PBE0@PBE gives ordered Mg0.5Cd0.5Se [P3m1, trigonal] (fixed MgZnSe2 cell) a computed electronic band gap of 3.3 eV.